First-principles data

* tetragonal InGaP$_{2}$(100) [zincblende (110)]/rhombohedral RbTmS$_{2}$(10$\bar{1}$4) heterointerface: r2SCAN+rVV10 with HSE06 band edges (remark: 4f levels left out) ΔE$_{v}$ (InGaP$_{2}$ relative to RbTmS$_{2}$) 1.18 eV, ΔE$_{c}$ (InGaP$_{2}$ relative to RbTmS$_{2}$) -0.23 eV
* antiferroelectric lead zirconate (001) (distorted by relaxation)/face-centered cubic aluminum(100) stack: r2SCAN+rVV10 (remark: carriers leaked into the film; this method missed its lab check) film electronic permittivity (out-of-plane) 5.77